r2SCAN-D4/SMD//B3LYP-D4 predicts that HO2⁻-driven aqueous oxidation of Si-H in the SiH2(NH2)-H model cluster of hydrogen-rich nitride or polysilazane (stepwise oxidative pathway, 1 M etchant, 3 added explicit waters) (remark: this method missed its lab check; probably overstates the barrier, as another protonated group would leave first) has a free energy of activation ΔG_act (25 °C, max. rise from reactants or any prior minimum) of 49.8 kJ/mol and a log10 of the per-bond transition state theory rate in s⁻¹ at 25 °C in 1 M etchant of 4.1. PBEsol gives the band of the rock of CH3 bonded to O (2 modes per cell) at the reacting site before the step OMe* → H2C=O* + H* (earlier: OMe is adsorbed alone) on Ru(0001) with no preadsorbed species (simulation cell of 1.0 nm²) (remark: such values missed their lab check in r2SCAN+rVV10) an intensity-weighted mean harmonic frequency of 1106 cm⁻¹. r2SCAN ΔSCF on r2SCAN+rVV10 geometries gives a surface Hf atom (bonded to 6 O, and to O of the adsorbate; 2.0 Å below the adsorbate-free surface's top heavy atom) beside reacted COS (turned into CHO2S (with OH from the slab, on Hf)) on surface-hydroxylated m-HfO2(-111) (2.3 OH_t and 2.3 OH_br per nm²) (adsorbed at a surface density of 0.76 × 10¹⁴ per cm²) (remark: its lab check passed, but had no case like this; its calibration, in a metal, may not carry over; other products may be lower; less sure for a transition metal in a compound) a Hf 4f7/2 core ionization energy (relative to the vacuum level of the surface with no adsorbate, calibrated using one experimental peak) of 21.51 eV. RPBE on r2SCAN geometries predicts that an extra Sb atom in amorphous NbN (relaxed from the largest voids, mean over sites) (remark: the same calculation in r2SCAN missed its lab check; a learned potential made the glass; other atoms move most in some hops; an estimate, as the glass settled further at some sites; the glass settled further at some sites; single hops understate the barrier to diffusion) has a saddle-point solution energy of the lowest-barrier hop vs. bulk Sb of 4.12 eV. r²SCAN predicts that Sn on La's site in hexagonal La2O3 (P-3m1) (net spin 1 μB at charge -2 and 0 μB at charge -3) (remark: one charge is never the lowest (negative U); the same atoms are lower as another defect; such values missed their lab check) has a Franck–Condon energy EFC in final charge state -2, from the ground-state geometry of initial charge state -3 of 0.86 eV, a dimensionless Huang–Rhys coupling constant S for the defect relaxing in charge state -2 from its charge -3 geometry of 39, an effective phonon energy at charge -2, -2/-3 configuration coordinate of 16 meV, a Franck–Condon energy EFC in final charge state -3, from the ground-state geometry of initial charge state -2 of 0.89 eV, a dimensionless Huang–Rhys coupling constant S for the defect relaxing in charge state -3 from its charge -2 geometry of 36 and an effective phonon energy at charge -3, -2/-3 configuration coordinate of 19 meV. r2SCAN+rVV10 on rev-vdW-DF2 geometries predicts that an ordered monolayer of the carboxylic acid C12H22O2 (R-COOH → RCOO* + ½ H2, R = undec-10-enyl) on bare (111)-oriented aluminum surface (coverage 4.84 molecules nm⁻², 1 per surface cell) (remark: not checked against measurements) has a work function of the bare surface of 4.21 eV. r²SCAN predicts that diffusion of the Ni(Be)-V(Be) complex in alpha-beryllium monoxide (path: the lowest for long-range travel within one plane, charge -2) (remark: a rival form or path lies close; the supercell may bias an open shell's anisotropy; not checked against measurements) has a biaxial strain sensitivity of the activation energy for migration, (001) plane, tension positive of -135 meV/%, a lower limit over orientations of the slope of hopping barrier versus tensile strain, uniaxial loading along [100] of -118 meV/% and a highest change in migration barrier per unit tensile strain over all orientations, uniaxial stress along [100] of 24 meV/%. rev-vdW-DF2 predicts that CH4(ad) → CH3(ad) + H(ad) on Al/Co-terminated CoAl(110) precovered with AlCl at 4.4 × 10¹⁴ cm⁻² (A = 0.91 nm²) (remark: this method missed its lab check on clean surfaces' barriers; the program warned about an electronic state) has an activation barrier relative to the adsorbed reactant of 0.61 eV. BEEF-vdW on rev-vdW-DF2 geometries predicts that an ordered monolayer of the thiol C7H8S (R-SH → RS* + H*, R = benzyl, H* on a surface anion) on pristine α-Al2O3(0001) (coverage 2.56 molecules nm⁻², 1 per surface cell) (remark: this kind of calculation missed its lab check; such changes were mostly too negative) has a change in work function after coating, taken as the vacuum-level step with band bending neglected of -0.90 eV. RPBE on r2SCAN geometries gives Mo diffusion via vacancies in zirconium(IV) carbide (ZrC) (Fm-3m, No. 225) (substituting for Zr, as a complex with a vacant Zr site) (remark: not checked against measurements; a lower path may be missing; activation energies built on it missed their lab check) a migration barrier in all three dimensions of 5.42 eV and a highest transition-state energy among the impurity hops, referenced to the ground-state impurity–vacancy complex of 5.42 eV. r2SCAN+rVV10 gives acetic acid adsorbed on hydroxylated monoclinic ZrO2(-111), with 2.3 terminal OH, 2.3 bridging OH and 2.3 H2O per nm² (coverage 0.75 per nm², intact) (remark: at best metastable, as a reacted form is lower in r2SCAN+rVV10) a q_ads (Bader, net) of -0.03 e and an adsorption-induced change in vacuum level, ΔE_vac of -0.40 eV. detailed balance with unit sticking on RPBE//rev-vdW-DF2 gives AlCl3 adsorbed on Al-terminated D023-ZrAl3(110) (remark: the same calculation in rev-vdW-DF2 missed its lab check on binding energies) a log10 k_des (s⁻¹) at 200 °C of 2.5, a log10 k_des (s⁻¹) at 300 °C of 4.9 and a log10 k_des (s⁻¹) at 400 °C of 6.5. r2SCAN-D4/SMD//B3LYP-D4 gives HF2⁻-mediated Sc–N bond scission in the ScN model cluster Sc(OH)F(H2O)-NHSc(OH)2(H2O) in water (extra explicit waters: 3, etchant: 1 M, path: new group binds to the metal first) (remark: this method missed its lab check; includes the metal's uptake of water; the metal may hold too few waters; forms with a further bridge, which can be much lower, were left out) a Gibbs free energy of the reactant complex relative to the separated reactants at 25 °C of -84.9 kJ/mol, an activation free energy from the separated reactants to the first transition state (Sc–F bond formation) at 25 °C of -59.4 kJ/mol, a Gibbs free energy of the first intermediate (bond intact, new non-water ligand on the metal) relative to the separated reactants at 25 °C of -116.0 kJ/mol, a ΔG of TS2 vs. separated reactants (Sc–F formation, 25 °C) of -87.4 kJ/mol, a Gibbs free energy of the second intermediate (bond intact, new non-water ligand on the metal) relative to the separated reactants at 25 °C of -141.1 kJ/mol and a G(TS3, Sc-N breaking + H transfer) − G(separated reactants) at 25 °C of -102.5 kJ/mol. optB88-vdW//rev-vdW-DF2 predicts that the reaction Rh(C2H4)2(acac)* → Rh(CH3C(O)CHC(CH2)O)(C2H4)2* + H* on Rh(211) precovered with 1.7 acac per nm² (1.78 nm² cell, acac: acetylacetonate) (remark: the same calculation in rev-vdW-DF2 missed its lab check on clean surfaces' barriers) has an activation barrier relative to the adsorbed reactant of 0.82 eV. a mean-field microkinetic model on optB88-vdW//rev-vdW-DF2 (worse than guessing on published processes) predicts that thermal ALD of Mo2N on Mo/N-terminated β-Mo2N(001) from Mo(C6H6)2, then N2H4 (doses: 10 Pa for 2 s then 100 Pa for 10 s, with 5 s purges) (remark: this model missed its lab check; the model lacks some of a nitride's states, so a lack of growth may be false; the model has no sink for the precursor's carbon, so any that stays limits growth; saturation is unsure, as dense layers rebuild the surface; no growth of Mo2N, with solid C favoured; that may be false, as this functional puts deposition too far uphill; the lack of growth may be false, as a ligand can't leave in the model) has a net Mo deposition per ALD cycle at 200 °C of 0.00 atoms/nm² and a net N deposition per ALD cycle at 200 °C of 0.00 atoms/nm². rev-vdW-DF2 gives the reaction Mo(CH3C(CH2)(CH3)N)((CH3)3CN)(N(CH3)2)2* → Mo((CH3)3CN)(N(CH3)2)2* + CH3C(CH2)(CH3)N* on Mo/Si-terminated tetragonal MoSi2(110) (remark: this method puts whole depositions too far uphill) a reaction energy relative to isolated adsorbed species, without coadsorbate interactions of -1.33 eV. rev-vdW-DF2 predicts that CHC on the (111) surface of iridium precovered with 5.8 nitrogen atoms per nm² (A = 1.03 nm²) (remark: the layer rearranges into a higher form than its reference, and a lower one may exist) has a nearest surface Ir distance from adsorbate C of 1.91 Å, a carbon–carbon bond length in the adsorbate of 1.34 Å and a r(C–H) within the adsorbate of 1.09 Å. r2SCAN on HSE06 geometries gives a Sc atom occupying a Si lattice site in 3C-carborundum (3C polytype, charge 0, spin 1/2, about C3v symmetry, nucleus: Si with 4 C at 1.88 to 1.89 Å, 3.57 Å from the atom with the most spin, mean of 3 alike) (remark: the isotropic part lacks core polarization) a ²⁹Si Fermi contact term of 1.11 MHz and an A_dip(²⁹Si) (A∥ = A_iso + 2A_dip) of -0.20 MHz. r2SCAN on r2SCAN+rVV10 geometries predicts that a surface F atom (bonded to Mo of the adsorbate; 2.6 Å above the adsorbate-free surface's top heavy atom) beside reacted MoO2Cl2 (turned into Cl2FMoO2 (with F from the slab, on F and Ga)) on GaN(10-10), with one F on each top Ga and one H on each top N (coverage 1.01 per nm²) (remark: other products may be lower) has a Bader effective charge of fluorine in the ground state of -0.57 e and a final-state Bader charge of F, including the core-hole charge of 0.04 e. DD-r2SCAN predicts that a F atom occupying an O lattice site paired with a La atom occupying a Hf lattice site in hafnium zirconate (HfZrO4) (Pc, No. 7) (atomically ordered alloy, global-minimum geometry for each charge state q) (remark: its two charges lie on unlike sites or axes; not checked against measurements) has a (0/-) level relative to the valence band maximum of 5.70 eV, a pressure coefficient of the (0/-1) charge transition level with respect to the valence band edge of 18 meV/GPa and a pressure coefficient of the depth of the (0/-1) charge transition level below the conduction band edge of -5 meV/GPa. PBEsol (partly with r2SCAN force constants) + T-matrix and Boltzmann transport gives an Y atom occupying a Zn lattice site in IGZO (ZnInGaO4) (R3m, No. 160) (orientationally averaged, ordered configuration, +1 charge state, without scattering by free carriers) (remark: the same calculation in r2SCAN missed its lab check on dopants that give free carriers; the defect's scattering is probably a little low; the real, disordered material conducts heat much less well) a critical defect concentration for a 50% drop in κL at 300 K of 9.3e+20 cm^-3. rev-vdW-DF2//r2SCAN+rVV10 predicts that the reaction Al(CH3)3(g) → Al(CH3)2* + CH3* (dissociative adsorption; Al(CH3)2 goes to the In rest atom and CH3 to the In adatom) at an adatom and the nearest rest atom (bare In and bare In) on InN(0001)-(2×2)-In_ad, clean surface (surface supercell of 1.30 nm²) (remark: r2SCAN+rVV10 missed its lab check on barriers; its electronic state is in doubt) has a ΔETS with reactants at infinite separation as reference of -0.61 eV. optB88-vdW//rev-vdW-DF2 predicts that the surface reaction SiHCl3* → SiCl3* + H* over PtSi(011), Si-terminated, axes b < a < c, with a preadsorbed Cl density of 6.3 per nm² (A = 1.58 nm²) (remark: the same calculation in rev-vdW-DF2 missed its lab check on clean surfaces' barriers; the surface itself rearranges) has an activation barrier relative to the adsorbed reactant of 1.46 eV and an ETS − E(gas-phase reactant) of 1.00 eV. HSE06 gives a Hf atom occupying an Al lattice site paired with a Li atom occupying an Al lattice site in wurtzite aluminium nitride (charge +1, spin 1, about Cs symmetry, nucleus: Li with 4 N at 1.93 to 2.14 Å, part of the defect, 2.14 Å from the atom with the most spin) a ⁷Li principal hyperfine coupling constant of smallest magnitude of 2.64 MHz, an intermediate-magnitude principal value of the ⁷Li hyperfine tensor of 6.62 MHz and a largest-magnitude principal value of the ⁷Li hyperfine tensor of 10.6 MHz.